Computed values

Q: What does HSE06 on r2SCAN+rVV10 geometries give for Hf₀.₅Zr₀.₅O₂ (polar orthorhombic, No. 29) doped with Al and W on 6.25% and 3.12% of the cation sites respectively (stress-free, one quasi-random Zr15Hf14Al2WO64 cell, uniform polarization reversal with oxygen crossing the cation planes, through Pbcm) (remark: not checked against measurements)?
A: The ferroelectric switching energy barrier is 183.3 meV per formula unit.